DFT results

Q: What does scalar-relativistic r2SCAN give for an isolated neutral Si–W atom pair (lowest state found, repulsive part of V(R), classical collision of moving Si with stationary W, lab-frame projectile energy) (remark: not checked against measurements)?
A: The nuclear stopping cross section at 115 eV is 104 eV Å², the nuclear stopping cross section at 346 eV is 192 eV Å², the nuclear stopping cross section at 1153 eV is 331 eV Å² and the nuclear stopping cross section at 3458 eV is 506 eV Å².

Task: estimate the HSE06 on r2SCAN+rVV10 geometries result for the (11-20) 180° domain wall in wurtzite MgSe (armchair polarity-inversion boundary at -3% biaxial strain across the c axis) (remark: not checked against measurements).
Answer: domain wall formation energy per unit area 105.1 mJ/m² and domain-wall sideways-motion barrier per unit area (entire wall advancing one step) 124.0 mJ/m²

Task: estimate the DFT (r2SCAN) result for polar orthorhombic (Pca21) Hf0.5Zr0.5O2 with Gd on 6.25% of the cation sites and compensating vacancies on 1.56% of the O sites (unstressed, disorder represented by a single Hf15Zr15Gd2O63 quasirandom cell) (remark: not checked against measurements).
Answer: lattice constant a 5.284 angstrom, unit-cell parameter b 5.070 angstrom and c-axis length 5.110 angstrom

Task: estimate the hybrid DFT (HSE06) result for As_{i} in β-Ga2O3 [C2/m, #12] (remark: a lower state may be missing; an unsure finite-size correction; the host's gap may be too narrow; this method missed its lab check).
Answer: (5+/3+) defect level above the top of the valence band 2.02 eV and (5+/3+) defect level below the bottom of the conduction band 2.21 eV

Task: estimate the PBEsol ΔSCF on r2SCAN+rVV10 geometries result for a C atom (bonded to H and 2 C; one of 5 alike) of intact adsorbed MgCp2 on hydroxylated α-Al2O3(0001) termination with 15.3 μ-OH/nm² (coverage = 0.73/nm2) (remark: not checked against measurements; partly dissociated, with a bond stretched by over 18%).
Answer: chemical shift of the C 1s binding energy against C with H, 2 C and Mg neighbours in magnesocene vapour -2.74 eV

Task: estimate the r2SCAN with semicore states result for an O atom (bonded to 2 Ga and 1 Zn at 1.83 to 2.05 Å) in a-Ga-Zn-O (cation ratio Ga:Zn = 2:1) (melt-quench model no. 2, without defects) (remark: such values missed their lab check; a learned potential made the glass).
Answer: ¹⁷O QCC (C_Q) 4.83 MHz

Task: estimate the ωB97X-D3(BJ) result for gaseous ReO2Cl2⁺ (singlet, cation of: dichlorodioxorhenium).
Answer: zero-point energy 0.277 eV, lowest harmonic vibrational frequency 138 cm⁻¹ and highest harmonic vibrational frequency 1150 cm⁻¹

Q: What does r2SCAN with HSE06 band edges give for Ru_{i} in wurtzite BeO (remark: a lower state may be missing; an unsure finite-size correction)?
A: The ZPL (h⁺ capture at q = +1) is 5.37 eV, the Franck–Condon shift for hole capture at charge +1 is 1.66 eV, the mean energy of the phonons coupled to hole capture by a centre of charge +1 is 93 meV, the lower bound on the electron–phonon coupling strength (Huang–Rhys S) for hole capture at defect charge +1 is 17.9, the classical hole capture barrier from the configuration coordinate diagram (initial charge +1) is 2.07 eV and the 300 K emission peak width (FWHM) for capture of a VBM hole by the +1 charge state is 0.95 eV.

Q: What does ωB97M-V//ωB97X-D3(BJ) give for the gas-phase reaction HfCl4 + C6H5OH → Hf(OC6H5)Cl3 + HCl (second reactant: a molecular model of a phenolic hydroxyl; surface modeled: an oxidised carbon mask, or a resist)?
A: The transmission coefficient κ (Eckart tunneling, highest TS, 100 °C) is 1.2, the transmission coefficient κ (Eckart tunneling, highest TS, 200 °C) is 1.1, the transmission coefficient κ (Eckart tunneling, highest TS, 300 °C) is 1.1 and the transmission coefficient κ (Eckart tunneling, highest TS, 400 °C) is 1.1.

Q: What does rev-vdW-DF2 give for the reaction cyclo[CH(SiCl2)CHCHCHCH]* → cyclo[CH(SiCl)CHCHCHCH]* + Cl* on Ru/Si-terminated CsCl-type RuSi(110) (remark: not checked against measurements)?
A: The energy change of the surface reaction, each species adsorbed on its own is 0.32 eV.

Task: estimate the r2SCAN on HSE06 geometries result for N_{O} in MgO (spin-1/2 defect with charge 0 in a roughly D3d configuration).
Answer: combined contribution of all magnesium atoms to the net spin magnetisation 0.06 electrons, combined contribution of all nitrogen atoms to the net spin magnetisation 0.77 electrons and combined contribution of all oxygen atoms to the net spin magnetisation 0.17 electrons

Q: What does RPA+rSE@PBEsol//r2SCAN+rVV10 give for EtOH adsorbed on hydroxylated monoclinic HfO2(001), with 7.6 bridging OH per nm² (molecular adsorbate, areal density 0.95 nm⁻²) (remark: not checked against measurements)?
A: The ΔE_ads (negative means binding) is -1.23 eV.

Q: What does hybrid DFT (HSE06) give for N2 on S's site in free-standing monolayer 2H-MoS2?
A: The stable defect charge q (EF = midgap) is 0.00 e, the maximum stable charge state is 1 e and the q_min (stable charge states) is -1 e.

Task: estimate the r2SCAN + Boltzmann transport with a constant mean free path result for Nb5Ge3B [P63/mcm] (r2SCAN structure) (remark: this method missed its lab check; a component's sign depends on the scattering that is assumed; the bands' parts of the mean Hall coefficient nearly cancel, so unequal scattering could change even its sign).
Answer: weak-field ordinary Hall coefficient at 295 K with the magnetic field along the a axis -1.15 ×10⁻¹⁰ m³/C, initial slope dρ_H/dB of the ordinary Hall resistivity at 295 K for B ∥ c (negative if electron-like) 1.97 ×10⁻¹⁰ m³/C and ordinary ⟨RH⟩ (295 K, B → 0, orientation average) -0.110 ×10⁻¹⁰ m³/C

Q: What does DFT (r2SCAN) give for Zn_{Si}-Li_{i} in Si (lowest-energy structure taken separately for each charge)?
A: The relaxation volume ΔV_rel of the 0 charge state is 7.2 Å^3, the lower bound over defect orientations of the formation energy change per unit tensile biaxial strain in the (001) plane, defect charge 0 is -66 meV/%, the upper bound over defect orientations of the formation energy change per unit tensile biaxial strain in the (001) plane, defect charge 0 is -50 meV/%, the dE_f/dε for uniaxial stress ∥ [110] (ε > 0 in tension, q = 0, min. over orientations) is -54 meV/% and the rate of change of the formation energy with uniaxial-stress tensile strain along [110], q = 0, highest value over orientations is 8 meV/%.

Q: What does CCSD(T)//ωB97X-D3(BJ) give for the gas-phase dissociative ionization e⁻ + GeH3(SiH3) → GeH2(SiH3)⁺ + H + 2 e⁻ (remark: not checked against measurements)?
A: The thermochemical threshold Eth(0 K) is 11.00 eV.

Task: estimate the PBEsol + Boltzmann transport with a constant mean free path result for Li2La2Ge3 [Cmcm, #63] (r²SCAN geometry, a < c < b setting) (remark: not checked against measurements).
Answer: orbital contribution to the transverse MR ratio (3-axis avg., B·λ = 100 T·nm) 8.8 %, orbital contribution to the transverse MR ratio (3-axis avg., B·λ = 1000 T·nm) 230 %, orbital magnetoresistance with field parallel to current (average of three axes, B times mean free path = 100 T nm) 4.1 % and orbital magnetoresistance with field parallel to current (average of three axes, B times mean free path = 1000 T nm) 41 %

Q: What does transition-state theory on rev-vdW-DF2//r2SCAN+rVV10 (no better than guessing on published processes) give for the initial uptake of MoCl5 after the inhibitor butanal (100 Pa; a full layer wherever it stays) on bare Ru(0001) surface relative to amorphous SiO2 with 4.1 OH nm⁻² (p_precursor = 10 Pa) (remark: this method missed its lab check on sticking probabilities; first steps on ideal surfaces, not a film's selectivity; one patch of a glass that a learned potential made; the slab has a lower form; this approach missed its lab check on selectivity; uptake on Ru(0001) is rough; uptake on SiO2 may be too low)?
A: The log10(R_Ru(0001)/R_SiO2) for uptake at 250 °C is 2.0 and the log10(R_Ru(0001)/R_SiO2) for uptake at 400 °C is 2.5.

Task: estimate the CCSD(T)//ωB97X-D3(BJ) result for gaseous CdF (name: cadmium monofluoride) (remark: not checked against measurements).
Answer: IP_vert 9.12 eV, adiabatic IP 9.03 eV, vertical electron affinity 2.07 eV, AEA 2.19 eV and E(neutral) − E(anion) at the anion's equilibrium geometry 2.46 eV

Q: What does DFT (r2SCAN) give for tetragonal YC2 [I4/mmm, #139] (structure optimized with r2SCAN)?
A: The average Fermi velocity is 10.5 ×10⁵ m/s.

Q: What does hybrid DFT (HSE06) give for Li_{Zn}-N_{O} in InGaZnO4 [P2/m, #10] (Ga and Zn ordered in rows, charge +3, spin 1/2, on the O site with 2 Ga and 2 Zn at a mean 1.99 Å, about C1 symmetry, nucleus: Ga with 5 O at 1.84 to 2.11 Å, 2.67 Å from the atom with the most spin) (remark: the isotropic part lacks core polarization)?
A: The smallest-magnitude principal value of the ⁶⁹Ga hyperfine tensor is 49.5 MHz, the gallium-69 hyperfine parameter along the principal axis of second-strongest coupling is 51.5 MHz and the ⁶⁹Ga A-tensor eigenvalue of largest magnitude is 61.3 MHz.

Task: estimate the r2SCAN+rVV10 result for an unsupported (011) nanosheet comprising 8 cationic layers of orthorhombic Pca21-ZrO2 (polar axis c, in-plane lattice relaxed, with areas as cut, with 1 × (OH⁻ added on the positive face and H⁺ added on the negative face) per 38 Å² cell) (remark: not checked against measurements; sensitive to the arrangement of H).
Answer: vacuum level difference between the polar faces (positive minus negative) 0.85 eV

Q: What does r2SCAN-D4//ωB97X-D3(BJ) give for the gas-phase dissociative electron attachment e⁻ + Ir(C5Me5)(C2H4) → Ir(C2H4) + C5Me5⁻ (remark: not checked against measurements)?
A: The thermochemical threshold Eth(0 K) is 2.83 eV.

Q: What does ωB97M-V//ωB97X-D3(BJ) give for the CrO2Cl + Cl⁻ channel of DEA to gaseous CrO2Cl2 (remark: not checked against measurements; unsure, as CCSD(T) disagrees; the double hybrid and the other functionals disagree)?
A: The thermochemical threshold Eth(0 K) is -0.85 eV.